Task: estimate the TASK result for LaCr2Si2 [I4/mmm] (remark: not the ground state; doubtful).
Answer: magnetic moment per atom 1.3 μB/atom

Task: estimate the optB88-vdW result for Zr6GeSb [Pm-3] (remark: doubtful: it includes the strain energy of another functional's geometry).
Answer: E_f -0.3 eV per atom

Q: What does DFT-r2SCAN give for W8Pt [I4/mmm] (at 16 GPa)?
A: The lattice parameter a is 9.294 Å, the c-axis length is 3.179 Å, the ρ is 20.15 g/cc, the average distance from each atom to its closest neighbor is 2.678 Å, the smallest first-neighbour distance of tungsten is 2.646 Å and the largest W–ligand distance in the first coordination shell is 3.179 Å.

Task: estimate the HLE17 result for RbYIn2Br6 [R3].
Answer: directionally averaged hole effective mass (harmonic mean) 1.611 mₑ

Task: estimate the r²SCAN-L result for Nb3W2Mo4 [P-3m1].
Answer: average volume per atom 17 A^3/atom

Q: What does DFT (LDA) give for ScHfNi4Al2 [P-6m2]?
A: The DOS near E_F (about ±0.2 eV) is 0.725 states/eV per atom.

Q: What does PET-OMAD-S (machine-learned potential) give for Ca2AuCu4As3 [P-4m2] (remark: without LO-TO splitting)?
A: The highest-frequency Γ mode without LO–TO splitting is 264 cm-1.

Q: What does MACE-MPA-0 (machine-learned potential) give for ScHfNO2 [I212121]?
A: The average volume per atom is 12 A^3/atom.

Task: estimate the HSE06+D3 result for C2F6Se [P21/m] (at 4.5 GPa).
Answer: largest C–ligand distance in the first coordination shell 1.474 Å

Task: estimate the DFT (LDA) result for CoPdAu2In [P3m1] (remark: doubtful: it includes the strain energy of another functional's geometry).
Answer: E_f 0.1 eV per atom

Q: What does SevenNet-l3i5+D3(BJ) (machine-learned potential) give for silver tricyanomethanide [Ima2]?
A: The average volume per atom is 15 A^3/atom.

Task: estimate the DFT-PBEsol result for YWO4 [I41/a].
Answer: average volume per atom 12 A^3/atom